orthorhombic GaIn2Te2Se in Immm (+3% uniaxial strain along [010]) was studied in DFT (r2SCAN), where its volume per atom equals 27.5 Å^3/atom.
CdZnGa4O8 in F-43m (+2.4% uniaxial strain along [110]) was studied in SCAN, where its electron effective mass m* equals 0.24 m_0.
Within GW (G0W0@PBE), wurtzite MgO in P63mc is found to have a computed min. direct gap of 5.561 eV. Experiment gives MgO (Fm-3m) a band gap of 7.8 eV (direct).
trigonal Mg6S3Te2Se in P31m (-0.5% biaxial strain in the (0001) plane) was studied in DFT (PBE), where its volume per atom equals 27.0 Å^3/atom.
Within DFT (PBE), WMn in Cmmm (+1.12% shear strain between [100] and [001]) is found to have a total DOS at the Fermi energy of 0.824 states/eV per atom, an average vF of 4.542 10⁵ m/s, a spin polarization near the Fermi level of 38.61 %, a max. atomic spin moment ms of 1.568 μB, a strain-induced change in total energy of 0.670 meV per atom and a tangential stress of 1.373 GPa.
monoclinic VLi7As4 in C2/c (+3.6% shear strain between [100] and [010]) was studied in DFT (PBEsol), where its computed min. direct gap equals 1.009 eV.
rock-salt zirconium mononitride was studied in DFT-LDA, where its enthalpy of formation equals -2.19 eV atom⁻¹. Measurements on it find a formation enthalpy of -355.28 kJ/mol (298 K).
Within DFT (r2SCAN), CuZnSn2O6 in R3 (at 16 GPa) is found to have a total DOS at the Fermi energy of 0.477 states/eV per atom, a spin polarization near the Fermi level of -100 % and a max. atomic spin moment ms of 0.691 μB.
orthorhombic chromium diantimonide in Fdd2 was studied in DFT (PBE), where its maximum first-shell bond length around antimony equals 2.903 angstrom.
LiAlO2 in P41212 (+1% biaxial strain in the (001) plane, other dimensions held) was studied in DFT (PBE), where its computed electronic band gap equals 4.68 eV.
Mo3WSe8 in Imm2 was studied in GFN1-xTB (tight binding), where its computed electronic band gap equals 1.11 eV.
A sheet of Pb2SSe was studied in vdW-DF-cx, where its computed min. direct gap equals 1.334 eV.